Simulation summary

crystal & case & functional & remark & conduction band minimum below the vacuum level [eV] \\
\hline
PtSSe & freestanding sheet & HSE06 & doubtful & 4.74 \\
SnPtS₂Se₂ & freestanding sheet, +2.4% in-plane biaxial strain & HSEsol & doubtful & 4.92 \\
Sb₂Te₃ & freestanding sheet, +0.5% in-plane biaxial strain & LDA & - & 4.53 \\
InGe₂SbS₅ & freestanding sheet, +2.4% in-plane biaxial strain & r²SCAN & doubtful & 4.86 \\
ordered InSe₀.₅S₀.₅ & freestanding sheet, +1% in-plane biaxial strain & PBEsol & doubtful & 4.88 \\
InCl & freestanding sheet & HSE06@PBE & - & 2.27 \\
ScCl3 & sheet & HSE03 & - & 3.77 \\
Hf4P2Se3SCl2 & sheet & HSE06@PBE & doubtful & 4.82 \\
MgCaCl4 & sheet & AM05 & - & 2.71 \\
MoS₂ & freestanding sheet, -0.8% in-plane biaxial strain & r²SCAN & - & 4.31 \\
P & freestanding sheet, uniaxially strained by -0.8% along a shortest lattice vector & PBEsol & - & 4.29 \\
CaMg2Br6 & sheet & HSE06 & - & 2.27 \\
TaReS₄ & freestanding sheet & PBEsol & - & 4.52 \\
ordered In₀.₅Ga₀.₅Te & freestanding sheet & MS2 & doubtful & 3.91 \\
As₂Se₃ & freestanding sheet, uniaxially strained by -0.8% along a shortest lattice vector & HSE06@PBE & - & 3.48 \\
MgO & sheet & PBEsol & - & 1.98 \\
ordered Cd₀.₅Zn₀.₅I₂ & freestanding sheet & PBE & - & 4.04 \\
ZrSnS₂Se₂ & freestanding sheet, +1% in-plane biaxial strain & RPBE & - & 6.18 \\
BP & sheet & PBE & - & 4.31 \\
Cu₂WS₄ & freestanding sheet, +1% in-plane biaxial strain & rev-vdW-DF2 & - & 4.21 \\
Bi₂Te₂S & freestanding sheet, uniaxially strained by +1.2% along a shortest lattice vector & HSE06 & - & 4.53 \\
CdPbO₂ & freestanding sheet, -1% in-plane biaxial strain & MS2 & doubtful & 2.51 \\
BiSbSe₃ & freestanding sheet, +4% in-plane biaxial strain & PBEsol & - & 5.57 \\
Bi2BrICl4 & sheet, +1.5% biaxial strain in its plane & HSE06@PBE & doubtful & 4.03 \\
HfSe₂ & freestanding sheet, fixed HfS₂ cell & HSEsol & - & 4.96 \\
SnPtSe₄ & freestanding sheet & PBEsol & - & 4.65 \\
GeBi₂Te₄ & freestanding sheet & PBE & doubtful & 4.93 \\
SrBiSe2F & sheet, on the lattice of SrBiS2F & LDA & - & 4.50 \\
WTe₂ & freestanding sheet & r²SCAN & - & 3.66 \\
Hf₂TiS₆ & freestanding sheet, +1.5% in-plane biaxial strain & rev-vdW-DF2 & - & 5.74 \\
ordered Hf₀.₇₅Zr₀.₂₅Se₂ & freestanding sheet & WC & - & 5.14 \\
GeBiSbTe₄ & freestanding sheet, +1% in-plane biaxial strain & LDA & doubtful & 5.38 \\